DFT results

Calculations on a neutral interstitial hydrogen atom (Hᵢ) in SrMgCu₂Si₂ [P3̄m1, trigonal] (simulation box of 24 atoms) with r2SCAN-L yield a mean density of states in a window of roughly ±0.4 eV centred on E_F of 0.360 states/eV per atom.

With r2SCAN+SOC, we obtain for a potassium dopant on a barium site (K_Ba) in BaMg₂Si₂ [I4/mmm, tetragonal] (sublattice concentration 1/5) a mean density of states in a window of roughly ±0.4 eV centred on E_F of 0.196 states/eV per atom.

Calculations on a neutral Co vacancy in NbCoP [P31m] (27-atom cell) with r²SCAN yield a mean density of states in a window of roughly ±0.4 eV centred on E_F of 0.734 states/eV per atom.

With PBEsol, we obtain for a neutral interstitial oxygen atom (Oᵢ) in HfTi₃VN₅ [Cm, monoclinic] (simulation box of 30 atoms) a mean density of states in a window of roughly ±0.4 eV centred on E_F of 0.404 states/eV per atom.